Calculated properties

1. CaAl$_2$ZrO$_6$ (space group R32, no. 155): rigid-ion Morse (force field) cell volume per atom 9.9 Å^3/atom
2. MoMn2Si (space group Fm-3m): PBEsol ρ 8.287 g/cm3, average nearest-neighbour interatomic distance 2.478 Å, cell parameter a 5.723 Å, mean bond length between the Mo site and its 8 nearest neighbours 2.478 Å
3. TiNbSi$_2$ (space group Cmmm, no. 65), -2.4% equibiaxial strain in (001): LAK density of states N(E) averaged over approximately E$_F$ ± 0.2 eV 0.458 states/eV per atom, strain energy per atom 13.27 meV per atom, average of the two in-plane principal stresses (tension taken as positive) -5.233 GPa
4. Al$_4$Nb$_3$C$_6$ (space group R$\bar{3}$m, no. 166): PET-OMat-S (machine-learned potential) elastic constant C$_{44}$ 132.9 GPa